{"formula": "CdI2-type CaI2", "sg": "P-3m1", "case": "sheet, 4 layers", "xc": "r²SCAN+D3(BJ)-ATM", "cleavage energy [J/m²]": 0.2}
{"formula": "Bi₂Ti₆N", "sg": "P-3m1, #164", "case": "(0001) slab, 14.4 Å thick film", "xc": "PET-OMAD-S (machine-learned potential)", "surface energy [J/m²]": 1.5}
{"formula": "Bi₂Se₂Te", "sg": "R3m, #160", "xc": "r²SCAN+D3(BJ)", "hole mass (harmonic mean over directions) [m_e]": 0.292}
{"formula": "Ni₂CoSi₆", "sg": "C2/m, #12", "case": "(100) slab, 7.6 Å thick film", "xc": "r²SCAN+rVV10", "remark": "doubtful: it includes the strain energy of another functional's geometry", "surface energy [J/m²]": 1.8}
{"formula": "SnCu₂Tl₂Se₄", "sg": "Fmm2, #42", "case": "(110) slab, 16.0 Å thick film", "xc": "SevenNet-0 (machine-learned potential)", "surface energy [J/m²]": 0.1}
{"formula": "Sc₄Y₅Mg", "sg": "P4/mmm, #123", "case": "neutral Y vacancy (site 3 of 3), supercell of 40 atoms", "xc": "BEEF-vdW", "density of states within about 0.4 eV of the Fermi level [states/eV per atom]": 1.582}
{"formula": "In2GaPSb2", "sg": "P3m1", "case": "neutral P-on-In antisite (next to 3 P and 1 Sb), 24-atom cell, from the pure elements", "xc": "DFT-LDA", "remark": "doubtful: it includes the strain energy of another functional's geometry", "formation energy [eV]": 2.2}
{"formula": "Au₆SrBa₂", "sg": "P6/mmm, #191", "case": "(10-10) slab, 21.4 Å thick film", "xc": "HISS", "density of states within about 0.2 eV of the Fermi level [states/eV per atom]": 0.260}
{"formula": "Pb₂MgSSe₂", "sg": "P3m1, #156", "case": "(11-20) slab, 4.1 Å thick film", "xc": "r2SCAN meta-GGA", "ionization potential [eV]": 5.4}
{"formula": "NiFe₃", "sg": "R-3m, #166", "case": "(0001) slab, 6.5 Å thick film", "xc": "DFT (PBEsol)", "density of states within about 0.2 eV of the Fermi level [states/eV per atom]": 1.085, "spin polarisation near the Fermi level [%]": -51.78, "largest spin moment on one atom [μB]": 2.887}
{"formula": "In5P3As2", "sg": "C2", "case": "(100) surface, 9.4 Å film", "xc": "SevenNet-l3i5+D3(BJ) (machine-learned potential)", "surface energy [J/m²]": 0.9}
{"formula": "Ru3Rh", "sg": "P-6m2", "xc": "r2SCAN meta-GGA", "density of states within about 0.4 eV of the Fermi level [states/eV per atom]": 0.913}